Simulation summary

We ran GGA-PBEsol on MgCdZnS3 [P3m1] and found that its B_0 is 65 GPa.
We ran r²SCAN on θ-TaN (uniaxially strained by +4.5% along [0001], zero transverse strain) and found that its calculated band gap is 0.00 eV. As measured, unstrained TaN (ε, hexagonal, P-62m) has a band gap of 0 eV (a metal, no gap).
We ran r²SCAN on IrCu [Pmmn] and found that its calculated band gap is 0.00 eV.
We ran GGA-PBEsol on SnGeO4 [Cmmm] and found that its cell volume per atom is 10.8 Å³ per atom.
We ran WC on cubic BaF2 [Fm-3m, No. 225] (uniaxially strained by +2.4% along [001], zero transverse strain) and found that its strain energy E_s is 3.241 meV atom⁻¹ and its longitudinal stress in uniaxial tension (+) or compression (−) is 2.168 GPa.
We ran HSE on rock-salt NaBr [Fm-3m] (-1.5% biaxial strain in the (110) plane, other dimensions held) and found that its calculated band gap is 5.34 eV. Experimentally, unstrained NaBr (Fm-3m) has a band gap of 7.7 eV (single crystal).
We ran GGA-PBEsol on NaLi3Te2 [Pn-3m] and found that its formation energy from the elements is -0.94 eV atom⁻¹.
We ran GGA-PBE on TiWN [P3m1, No. 156] (at the lattice parameters of TiWC) and found that its DOS within ~0.2 eV of E_F is 0.466 states/eV per atom and its average Fermi velocity is 5.026 10⁵ m/s.